DFT results

[PBEsol at r²SCAN's lattice] cubic boron arsenide, silicon atom occupying a boron lattice site neighboring interstitial hydrogen (Si_B–H_i), defect charge 0, point group C3v: bond length r(H–Si) at the defect centre (64-site cell, one-point Brillouin-zone sampling) = 1.562 Å